Simulation summary

crystal, space group, case, method, mean density of states in a window of roughly ±0.2 eV centred on EF [states/eV per atom], Fermi velocity averaged over the Fermi surface [10⁵ m/s], energy difference ΔE with respect to the unstrained lattice [meV per atom], shear stress τ [GPa]
AlMo3, "Immm, No. 71", +3% [010]/[001] shear strain, DFT-LDA, 0.723, 3.906, 3.285, 2.346